Relaxed structures from a DFT study of interstitial H near the interface of SiO2 on Si(001) (model 2)

They can include metastable forms and reference structures, such as a clean host or a free molecule. Learned potentials proposed many of the starting structures, and made any amorphous part.

A periodic cell (H7O84Si167, net moment 1 μB), relaxed in r2SCAN:
258
Lattice="12.1738 0 0 0 12.1738 0 0.0833 -0.0539 29.9199" pbc="T T T"
H 12.116 8.173 0.057
Si 9.061 6.955 0.223
Si 7.02 10.747 0.548
Si 4.095 5.247 0.671
O 7.843 7.937 0.674
Si 0.93 0.406 0.816
O 8.595 5.578 0.936
H 3.523 1.231 1.119
Si 10.05 3.006 1.09
O 3.851 6.799 1.058
Si 11.159 7.756 1.098
O 2.04 11.422 1.147
Si 4.908 1.761 1.222
Si 0.012 4.097 1.223
Si 10.904 11.643 1.261
O 2.979 9.1 1.888
Si 7.307 8.845 1.95
Si 6.141 0.055 2.218
Si 8.726 4.589 2.236
Si 1.126 2.335 2.295
Si 4.729 3.759 2.372
Si 3.532 7.65 2.416
Si 9.914 1.15 2.483
Si 12.047 6.068 2.468
Si 10.988 9.657 2.469
Si 2.507 10.564 2.459
Si 6.73 4.273 3.537
Si 5.578 8 3.509
Si 7.923 0.663 3.639
Si 9.026 9.191 3.625
Si 4.346 11.498 3.618
Si 2.948 3.005 3.68
Si 1.789 6.676 3.706
Si 10.265 5.459 3.824
Si 0.629 10.225 3.831
Si 11.64 1.814 3.874
Si 6.122 6.127 4.898
Si 3.67 1.165 4.977
Si 7.3 2.479 4.993
Si 9.63 7.351 5.047
Si 4.931 9.715 5.018
Si 8.485 10.996 5.021
Si 2.384 4.839 5.051
Si 0.042 12.11 5.131
Si 10.966 3.657 5.159
Si 1.214 8.431 5.169
Si 4.283 5.481 6.309
Si 1.887 0.567 6.419
Si 5.478 1.831 6.353
Si 9.105 3.038 6.426
Si 7.847 6.705 6.406
Si 11.494 7.89 6.433
Si 3.094 9.097 6.404
Si 6.696 10.361 6.407
Si 10.328 11.544 6.405
Si 0.61 4.274 6.487
Si 6.086 0.013 7.741
Si 4.875 3.662 7.718
Si 3.669 7.274 7.744
Si 9.732 1.199 7.763
Si 1.245 2.403 7.772
Si 8.493 4.876 7.766
Si 12.135 6.092 7.818
Si 7.27 8.533 7.77
Si 10.932 9.732 7.78
Si 2.476 10.924 7.774
Si 7.913 0.591 9.109
Si 11.579 1.783 9.118
Si 3.061 3.043 9.117
Si 6.68 4.254 9.126
Si 1.824 6.718 9.123
Si 5.451 7.922 9.13
Si 9.102 9.123 9.122
Si 0.616 10.338 9.113
Si 4.282 11.574 9.125
Si 10.312 5.465 9.155
Si 3.662 1.21 10.494
Si 7.281 2.395 10.467
Si 10.94 3.604 10.463
Si 2.434 4.879 10.46
Si 6.084 6.106 10.471
Si 9.72 7.322 10.489
Si 1.218 8.542 10.506
Si 4.856 9.757 10.496
Si 8.523 10.952 10.482
Si 12.193 12.14 10.509
Si 9.114 2.965 11.81
Si 0.595 4.253 11.793
Si 4.264 5.487 11.82
Si 7.893 6.745 11.839
Si 6.69 10.381 11.829
Si 1.856 0.573 11.877
Si 5.476 1.801 11.871
Si 11.54 7.947 11.852
Si 3.03 9.185 11.878
Si 10.36 11.507 11.862
Si 1.243 2.446 13.147
Si 8.478 4.837 13.067
Si 12.12 6.08 13.128
Si 9.714 1.136 13.203
Si 4.887 3.663 13.184
Si 3.675 7.331 13.155
Si 7.346 8.622 13.207
Si 10.978 9.732 13.32
Si 6.032 12.132 13.257
Si 2.425 10.954 13.354
Si 10.24 5.457 14.428
Si 1.795 6.718 14.405
Si 11.591 1.798 14.453
Si 3.068 3.042 14.52
Si 6.734 4.276 14.519
Si 5.516 7.985 14.499
Si 7.873 0.522 14.585
Si 9.127 9.19 14.697
Si 4.27 11.509 14.747
Si 0.589 10.367 14.769
Si 10.92 3.627 15.719
Si 2.529 4.963 15.749
Si 7.397 2.444 15.832
Si 6.364 6.228 15.783
Si 9.398 7.139 15.854
Si 12.145 0.163 16.043
Si 3.668 1.279 15.965
Si 1.165 8.367 15.963
Si 4.863 9.587 16.121
Si 8.488 11.007 16.163
O 7.868 6.676 16.425
Si 0.529 4.501 16.918
Si 4.251 6.086 16.991
Si 11.485 7.323 17.101
Si 5.57 1.987 17.179
Si 9.338 2.627 17.166
Si 10.093 0.295 17.276
Si 3.211 8.245 17.296
Si 1.849 0.806 17.387
O 12.086 5.878 17.574
Si 6.75 9.985 17.552
O 5.34 3.355 18.031
H 0.656 3.52 18.003
H 2.222 11.697 18.049
O 6.002 0.87 18.272
O 11.367 8.131 18.498
O 9.102 3.431 18.605
Si 4.353 4.481 18.638
O 2.895 3.815 18.903
O 3.004 8.495 18.914
Si 6.005 11.628 19.037
Si 2.145 2.392 19.188
O 9.905 10.155 19.219
Si 7.325 8.415 19.339
O 8.865 7.826 19.381
Si 10.472 11.654 19.436
O 6.28 7.165 19.499
Si 10.268 8.628 19.548
O 4.513 11.379 19.641
O 12.05 11.685 19.877
O 0.862 2.805 20.106
O 4.973 4.938 20.06
Si 8.996 3.208 20.21
O 7.042 11.736 20.284
O 7.974 1.993 20.492
Si 2.962 8.286 20.523
Si 5.44 6.365 20.649
H 7.156 9.23 20.564
O 9.639 0.028 20.718
O 10.476 2.823 20.739
O 2.293 12.132 20.88
Si 8.118 0.484 21.049
O 8.398 4.471 21.041
O 4.106 7.227 21.008
O 1.47 7.861 20.985
O 10.991 8.574 20.981
Si 3.655 11.238 21.001
O 3.281 9.693 21.236
Si 0.713 12.008 21.238
Si 11.972 2.642 21.305
Si 12.209 7.819 21.737
O 11.75 6.268 21.789
O 0.097 1.17 21.916
O 6.396 5.982 21.909
O 4.562 11.707 22.244
Si 7.408 4.767 22.31
O 0.622 10.802 22.273
H 7.903 0.398 22.495
O 12.186 3.732 22.459
O 6.62 3.4 22.726
Si 11.999 5.232 22.994
O 0.08 8.507 23.22
O 8.255 5.205 23.625
Si 12.204 10.091 23.581
O 1.171 5.729 23.715
Si 4.598 0.006 23.783
O 4.982 1.571 23.755
O 10.707 10.673 23.805
Si 6.143 2.634 24.078
O 10.818 5.353 24.074
O 3.132 11.906 24.421
O 9.592 3.168 24.735
Si 9.442 4.784 24.651
O 5.701 11.397 24.652
O 7.365 1.845 24.809
O 8.199 10.645 24.779
O 5.605 6.355 24.948
O 0.973 10.423 24.864
O 3.252 5.179 25.018
O 6.324 8.876 24.966
Si 9.727 11.073 25.03
O 5.527 3.741 25.07
O 9.694 0.521 25.211
Si 1.669 5.374 25.196
Si 8.866 1.901 25.43
Si 6.724 10.389 25.365
Si 4.764 5.085 25.493
Si 2.384 10.947 25.483
O 0.984 3.956 25.626
Si 6.048 7.592 25.889
O 3.33 9.694 25.875
O 9.209 5.43 26.117
O 1.296 6.605 26.188
O 10.29 10.166 26.241
O 2.912 2.418 26.587
O 7.377 7.225 26.73
O 0.448 1.534 26.82
Si 1.378 2.886 26.784
O 4.858 7.894 26.942
O 2.132 11.72 26.876
O 8.784 2.209 27.013
O 6.674 10.53 26.996
O 4.75 5.151 27.109
H 3.629 2.649 27.188
Si 8.277 6.013 27.301
Si 3.731 8.987 27.286
O 12.011 8.484 27.489
Si 1.091 7.417 27.579
Si 11.119 9.854 27.582
Si 0.896 0.208 27.672
O 7.313 4.799 27.795
O 2.419 8.29 27.923
O 11.997 11.19 27.862
O 5.425 2.91 28.084
O 1.134 3.668 28.161
Si 5.772 4.501 28.163
O 5.491 0.286 28.27
O 4.411 10.045 28.321
Si 5.825 10.86 28.367
O 9.282 0.136 28.495
Si 8.877 1.706 28.53
O 9.151 6.599 28.536
O 0.914 6.265 28.722
O 9.999 9.768 28.776
Si 5.858 1.666 29.044
O 1.274 0.726 29.164
O 7.454 1.807 29.285
Si 1.301 4.778 29.302
O 9.873 2.637 29.399
O 5.48 5.125 29.615
Si 9.387 11.082 29.589
O 2.873 4.716 29.752

A periodic cell (H7O84Si167, charge +1), relaxed in r2SCAN:
258
Lattice="12.1738 0 0 0 12.1738 0 0.0833 -0.0539 29.9199" pbc="T T T"
H 12.114 8.188 0.061
Si 9.058 6.967 0.222
Si 7.015 10.755 0.551
Si 4.081 5.251 0.665
O 7.838 7.948 0.673
Si 0.922 0.413 0.812
O 8.588 5.59 0.933
H 3.515 1.238 1.119
Si 10.039 3.014 1.083
O 3.824 6.8 1.056
Si 11.153 7.768 1.098
O 2.031 11.431 1.146
Si 4.9 1.767 1.22
Si 12.173 4.106 1.228
Si 10.895 11.652 1.257
Si 7.298 8.854 1.948
O 2.966 9.109 1.888
Si 6.133 0.064 2.217
Si 8.714 4.599 2.23
Si 1.114 2.342 2.294
Si 4.718 3.768 2.368
Si 3.516 7.657 2.411
Si 9.902 1.159 2.478
Si 12.035 6.079 2.468
Si 10.977 9.668 2.469
Si 2.497 10.574 2.457
Si 6.718 4.287 3.533
Si 5.565 8.009 3.502
Si 7.913 0.677 3.637
Si 9.014 9.204 3.624
Si 4.336 11.51 3.614
Si 2.936 3.017 3.675
Si 1.774 6.69 3.707
Si 10.25 5.472 3.821
Si 0.617 10.24 3.829
Si 11.626 1.826 3.871
Si 6.107 6.14 4.894
Si 3.657 1.178 4.972
Si 7.288 2.494 4.989
Si 2.371 4.851 5.047
Si 9.616 7.366 5.044
Si 4.917 9.725 5.011
Si 8.472 11.011 5.019
Si 0.027 12.124 5.129
Si 10.952 3.671 5.155
Si 1.199 8.447 5.167
Si 5.464 1.847 6.346
Si 4.267 5.497 6.304
Si 1.873 0.584 6.414
Si 9.09 3.057 6.423
Si 7.832 6.724 6.402
Si 11.477 7.909 6.431
Si 3.079 9.115 6.396
Si 6.68 10.377 6.399
Si 10.313 11.563 6.404
Si 0.595 4.291 6.482
Si 6.068 0.028 7.733
Si 4.857 3.678 7.711
Si 3.652 7.293 7.735
Si 9.715 1.219 7.76
Si 1.23 2.421 7.766
Si 8.476 4.897 7.763
Si 12.12 6.113 7.813
Si 7.255 8.553 7.765
Si 10.915 9.752 7.779
Si 2.461 10.941 7.768
Si 7.892 0.608 9.101
Si 11.565 1.806 9.113
Si 3.043 3.063 9.113
Si 6.659 4.274 9.119
Si 10.296 5.491 9.149
Si 1.809 6.743 9.117
Si 5.431 7.945 9.118
Si 9.083 9.15 9.12
Si 0.601 10.358 9.11
Si 4.264 11.596 9.12
Si 12.179 -0.012 10.503
Si 3.639 1.23 10.492
Si 7.252 2.411 10.456
Si 10.925 3.63 10.454
Si 2.421 4.906 10.451
Si 6.061 6.131 10.459
Si 9.703 7.35 10.485
Si 1.204 8.564 10.506
Si 4.839 9.778 10.486
Si 8.504 10.979 10.485
Si 9.091 2.978 11.783
Si 0.581 4.287 11.78
Si 4.245 5.521 11.817
Si 7.868 6.772 11.82
Si 6.664 10.407 11.825
Si 1.834 0.597 11.881
Si 5.447 1.829 11.871
Si 11.52 7.978 11.854
Si 3.017 9.216 11.875
Si 10.351 11.531 11.858
Si 8.439 4.847 13.023
Si 1.226 2.484 13.136
Si 12.101 6.106 13.124
Si 9.701 1.166 13.188
Si 4.861 3.701 13.184
Si 3.662 7.368 13.157
Si 7.327 8.643 13.194
Si 5.997 -0.015 13.253
Si 10.965 9.763 13.329
Si 2.409 10.977 13.36
Si 11.576 1.848 14.443
Si 10.196 5.453 14.383
Si 1.764 6.788 14.405
Si 7.86 0.521 14.55
Si 3.037 3.095 14.52
Si 6.722 4.296 14.507
Si 5.506 8.023 14.504
Si 9.108 9.195 14.685
Si 0.586 10.383 14.789
Si 4.238 11.555 14.766
Si 10.873 3.654 15.741
Si 2.502 5.029 15.744
Si 7.393 2.436 15.788
Si 6.359 6.252 15.767
Si 9.382 7.132 15.808
Si 12.125 0.2 16.008
Si 3.653 1.357 15.981
Si 1.131 8.39 16.034
Si 4.849 9.632 16.13
Si 8.459 11.005 16.128
O 7.865 6.685 16.419
Si 0.366 4.912 16.769
Si 4.235 6.137 16.969
Si 11.515 7.075 17.013
Si 10.083 0.245 17.221
Si 5.586 2.045 17.175
Si 9.3 2.558 17.169
Si 3.213 8.283 17.319
Si 1.768 0.988 17.355
Si 6.727 10.063 17.567
O 5.457 3.468 17.962
O 5.965 0.968 18.323
H 2.147 12.071 18.288
O 0.483 4.141 18.397
O 8.997 3.265 18.642
Si 4.41 4.523 18.588
O 11.344 7.268 18.643
O 10.744 9.832 18.663
Si 1.654 2.893 18.825
O 3.024 3.696 18.808
H 11.848 4.099 18.947
O 3.048 8.509 18.942
Si 5.983 11.71 19.064
Si 10.678 11.37 19.202
Si 7.352 8.503 19.342
O 8.924 8.049 19.356
Si 10.498 8.416 19.412
O 6.394 7.176 19.475
O 4.492 11.43 19.654
O 12.142 11.785 19.797
O 4.96 4.998 20.024
Si 9.186 3.084 20.243
O 6.993 11.845 20.322
O 1.2 2.738 20.354
O 10.817 3.065 20.435
O 9.598 11.429 20.418
Si 5.533 6.387 20.622
Si 3.041 8.303 20.555
H 7.116 9.277 20.582
O 8.616 1.683 20.761
O 2.316 0.031 20.938
O 11.134 8.545 20.881
Si 8.362 0.11 21.04
O 4.25 7.308 21.021
O 1.581 7.783 21.024
Si 3.66 11.282 21.035
O 8.489 4.282 21.076
O 3.266 9.736 21.246
Si 0.725 12.037 21.216
Si 12.103 2.665 21.359
Si 0.118 7.785 21.728
O 6.513 5.918 21.83
O 11.801 6.238 21.794
O 12.164 1.151 21.905
O 0.582 10.8 22.206
Si 7.46 4.674 22.294
O 4.596 11.713 22.265
H 8.264 12.042 22.475
O 12.177 3.711 22.555
O 6.613 3.341 22.681
Si 12.014 5.242 23.044
O 0.107 8.507 23.188
Si 12.205 10.094 23.543
O 8.272 5.126 23.62
O 1.189 5.741 23.745
Si 4.614 0.003 23.81
O 4.985 1.569 23.794
O 10.704 10.655 23.783
Si 6.168 2.616 24.071
O 10.813 5.386 24.091
O 3.143 11.899 24.422
Si 9.457 4.763 24.672
O 5.717 11.398 24.676
O 7.416 1.833 24.76
O 9.654 3.152 24.756
O 0.98 10.439 24.812
O 8.213 10.64 24.797
O 5.604 6.366 24.927
O 3.278 5.137 25.006
O 6.335 8.877 24.973
Si 9.746 11.058 25.03
O 5.595 3.755 25.053
O 9.73 0.506 25.21
Si 1.704 5.364 25.219
Si 8.9 1.885 25.426
Si 6.74 10.384 25.385
Si 4.795 5.078 25.479
Si 2.379 10.941 25.475
O 0.997 3.953 25.632
Si 6.046 7.59 25.888
O 3.31 9.68 25.874
O 9.199 5.416 26.123
O 1.346 6.595 26.212
O 10.322 10.146 26.229
O 2.907 2.412 26.624
O 7.369 7.208 26.73
O 0.44 1.531 26.817
Si 1.371 2.882 26.799
O 4.854 7.893 26.936
O 2.116 11.713 26.864
O 8.773 2.193 27.004
O 6.69 10.524 27.014
O 4.779 5.152 27.093
H 3.621 2.656 27.224
Si 8.275 6.008 27.312
Si 3.73 8.986 27.289
O 12.024 8.477 27.491
Si 1.106 7.415 27.596
Si 11.128 9.845 27.585
Si 0.89 0.206 27.671
O 7.325 4.791 27.822
O 2.428 8.293 27.947
O 11.995 11.186 27.871
O 5.422 2.915 28.088
O 1.101 3.671 28.167
Si 5.778 4.502 28.168
O 5.489 0.288 28.266
O 4.412 10.05 28.313
Si 5.825 10.863 28.373
O 9.279 0.134 28.49
Si 8.871 1.703 28.527
O 9.153 6.61 28.535
O 0.908 6.267 28.738
O 9.996 9.764 28.769
Si 5.855 1.666 29.043
O 1.272 0.73 29.159
O 7.451 1.806 29.285
Si 1.29 4.776 29.309
O 9.866 2.639 29.392
O 5.467 5.137 29.611
Si 9.384 11.08 29.583
O 2.866 4.706 29.744

A periodic cell (H7O84Si167, charge +1), relaxed in r2SCAN:
258
Lattice="12.1738 0 0 0 12.1738 0 0.0833 -0.0539 29.9199" pbc="T T T"
H 12.11 8.19 0.062
Si 9.059 6.954 0.218
Si 7.022 10.752 0.547
Si 4.089 5.245 0.673
O 7.842 7.942 0.66
Si 0.925 0.415 0.824
O 8.588 5.584 0.942
H 3.518 1.228 1.119
Si 10.052 3.013 1.095
O 3.841 6.797 1.058
Si 11.155 7.759 1.097
O 2.034 11.425 1.139
Si 4.903 1.759 1.223
Si 0.014 4.097 1.225
Si 10.9 11.648 1.26
Si 7.306 8.844 1.941
O 2.974 9.1 1.884
Si 6.138 0.055 2.217
Si 8.723 4.591 2.237
Si 1.124 2.336 2.304
Si 4.726 3.757 2.373
Si 3.526 7.65 2.414
Si 9.911 1.153 2.485
Si 12.045 6.069 2.466
Si 10.982 9.659 2.467
Si 2.502 10.566 2.45
Si 6.728 4.269 3.536
Si 5.577 7.996 3.503
Si 7.921 0.659 3.638
Si 9.022 9.186 3.622
Si 4.343 11.494 3.614
Si 2.949 3.002 3.684
Si 1.786 6.674 3.707
Si 10.265 5.455 3.824
Si 0.627 10.222 3.827
Si 11.637 1.81 3.879
Si 6.119 6.122 4.894
Si 3.669 1.158 4.976
Si 7.299 2.474 4.992
Si 9.629 7.347 5.045
Si 4.928 9.709 5.013
Si 8.482 10.989 5.018
Si 2.382 4.835 5.052
Si 0.04 12.102 5.13
Si 10.963 3.652 5.161
Si 1.211 8.428 5.168
Si 5.479 1.823 6.349
Si 4.283 5.473 6.307
Si 1.887 0.556 6.418
Si 9.103 3.028 6.426
Si 7.846 6.697 6.402
Si 11.491 7.882 6.432
Si 3.094 9.087 6.401
Si 6.694 10.352 6.402
Si 10.326 11.532 6.402
Si 0.61 4.264 6.487
Si 6.089 0.004 7.735
Si 4.873 3.651 7.715
Si 3.672 7.265 7.742
Si 9.731 1.185 7.761
Si 1.243 2.39 7.77
Si 8.491 4.866 7.763
Si 12.134 6.083 7.816
Si 7.269 8.523 7.766
Si 10.927 9.721 7.781
Si 2.477 10.912 7.772
Si 7.914 0.572 9.109
Si 11.578 1.767 9.116
Si 3.061 3.026 9.114
Si 6.68 4.239 9.123
Si 1.827 6.705 9.117
Si 5.456 7.908 9.13
Si 9.098 9.109 9.123
Si 0.614 10.322 9.109
Si 4.288 11.562 9.117
Si 10.311 5.451 9.151
Si 3.661 1.19 10.49
Si 7.282 2.377 10.46
Si 10.937 3.588 10.459
Si 2.437 4.864 10.451
Si 6.09 6.089 10.473
Si 9.718 7.305 10.487
Si 1.222 8.526 10.501
Si 4.868 9.75 10.488
Si 8.516 10.933 10.491
Si 12.188 12.12 10.507
Si 9.111 2.945 11.808
Si 0.597 4.238 11.78
Si 4.265 5.471 11.814
Si 7.902 6.716 11.848
Si 11.541 7.926 11.844
Si 6.689 10.353 11.85
Si 1.853 0.545 11.872
Si 5.48 1.776 11.861
Si 3.041 9.182 11.857
Si 10.358 11.483 11.865
Si 1.244 2.425 13.126
Si 8.487 4.808 13.084
Si 12.122 6.059 13.118
Si 3.691 7.335 13.128
Si 9.7 1.113 13.199
Si 4.902 3.642 13.167
Si 7.353 8.582 13.223
Si 10.976 9.7 13.319
Si 6.021 12.116 13.267
Si 2.42 10.925 13.355
Si 11.595 1.767 14.427
Si 10.262 5.419 14.444
Si 1.798 6.752 14.358
Si 3.077 3.02 14.486
Si 6.733 4.247 14.529
Si 5.516 7.944 14.509
Si 7.865 0.493 14.593
Si 9.145 9.137 14.709
Si 0.591 10.308 14.775
Si 4.251 11.487 14.758
Si 2.585 4.998 15.637
Si 10.947 3.576 15.734
Si 7.386 2.416 15.849
Si 6.356 6.184 15.813
Si 9.404 7.08 15.88
Si 12.12 0.115 16.003
Si 3.657 1.283 15.975
Si 1.148 8.31 16.004
Si 4.858 9.554 16.112
Si 8.489 10.957 16.146
O 7.869 6.625 16.443
Si 0.629 4.475 16.806
Si 4.231 6.022 17.033
Si 10.087 0.262 17.241
Si 5.566 1.955 17.218
Si 9.34 2.588 17.171
Si 11.48 7.21 17.168
Si 1.767 0.841 17.346
Si 3.218 8.214 17.295
Si 6.758 9.922 17.525
O 12.126 5.751 17.65
O 5.327 3.305 18.1
O 5.993 0.816 18.286
Si 1.516 3.008 18.346
H 2.167 11.933 18.273
O 9.134 3.377 18.632
O 11.307 7.951 18.597
Si 4.282 4.385 18.693
O 3.03 8.542 18.899
O 2.885 3.574 19.012
Si 6.063 11.555 19.015
O 9.928 10.129 19.113
H 12.148 4.343 19.422
Si 7.24 8.367 19.355
Si 10.513 11.616 19.376
O 6.229 7.081 19.485
O 8.799 7.843 19.475
Si 10.219 8.617 19.566
O 4.6 11.244 19.648
O 0.34 3.477 19.694
O 12.094 11.601 19.819
O 4.85 4.901 20.113
Si 8.852 3.21 20.221
O 7.135 11.651 20.235
O 7.909 1.941 20.492
Si 2.934 8.31 20.5
H 6.971 9.177 20.565
O 2.396 -0.035 20.727
O 9.706 0.052 20.65
Si 5.359 6.337 20.656
O 10.291 2.924 20.935
O 1.417 7.893 20.879
Si 8.165 0.43 21.02
O 8.202 4.495 20.951
O 4.044 7.229 20.992
O 10.953 8.702 20.994
Si 3.706 11.205 20.986
Si 0.821 12.129 21.066
Si 11.855 2.898 21.186
O 3.226 9.695 21.266
O 0.382 1.494 21.353
Si 12.202 7.962 21.71
O 11.702 6.425 21.842
O 6.293 5.991 21.939
O 4.577 11.694 22.242
O 0.085 3.911 22.333
Si 7.325 4.787 22.307
O 0.612 11.234 22.362
H 7.981 0.317 22.467
O 6.59 3.408 22.744
Si 11.993 5.362 23.012
O 0.208 8.755 23.112
O 8.259 5.229 23.556
Si 12.23 10.311 23.557
O 4.974 1.572 23.737
O 1.154 5.839 23.745
Si 4.607 0.007 23.782
O 10.692 10.756 23.782
Si 6.116 2.639 24.096
O 10.8 5.35 24.067
O 3.145 11.932 24.425
Si 9.404 4.803 24.63
O 5.71 11.403 24.649
O 9.55 3.188 24.719
O 7.339 1.853 24.824
O 8.202 10.654 24.777
O 0.952 10.561 24.883
O 3.249 5.23 24.998
O 5.628 6.35 24.966
O 6.326 8.881 24.962
Si 9.722 11.106 25.033
O 5.494 3.744 25.081
O 9.675 0.552 25.224
Si 1.671 5.421 25.21
Si 8.84 1.925 25.444
Si 6.729 10.392 25.367
Si 4.751 5.099 25.505
Si 2.386 11.01 25.509
O 0.979 3.99 25.59
Si 6.039 7.607 25.896
O 3.287 9.723 25.89
O 9.157 5.465 26.08
O 1.301 6.626 26.225
O 10.312 10.19 26.222
O 2.917 2.502 26.543
O 0.451 1.572 26.814
Si 1.374 2.929 26.763
O 7.357 7.26 26.764
O 4.825 7.91 26.917
O 2.162 11.79 26.902
O 8.775 2.245 27.021
O 6.68 10.534 26.995
O 4.722 5.16 27.119
H 3.612 2.623 27.199
Si 8.254 6.03 27.3
Si 3.716 9.011 27.292
O 12.014 8.51 27.496
Si 1.09 7.444 27.613
Si 11.128 9.884 27.574
Si 0.897 0.251 27.679
O 7.29 4.81 27.778
O 12.009 11.22 27.847
O 2.416 8.319 27.954
O 5.413 2.915 28.084
O 1.121 3.719 28.132
Si 5.754 4.507 28.163
O 5.506 0.296 28.264
O 4.417 10.061 28.318
Si 5.834 10.869 28.368
O 9.273 0.159 28.492
Si 8.871 1.729 28.537
O 9.15 6.586 28.531
O 0.913 6.292 28.754
O 10 9.796 28.758
Si 5.857 1.676 29.046
O 1.257 0.766 29.175
O 7.451 1.834 29.293
Si 1.298 4.793 29.305
O 9.875 2.652 29.402
O 5.475 5.126 29.619
Si 9.384 11.101 29.583
O 2.87 4.711 29.752
